Computed values

| formula | space group | system | theory | remark | net moment [μB per atom] |
|---|---|---|---|---|---|
| Ta2WVSe8 | P3m1 | on the lattice of Ta2WVS8 | r2SCAN+rVV10 | doubtful: the cells may be in different spin or electronic states, so their differences needn't come from the stated change | 0.18 |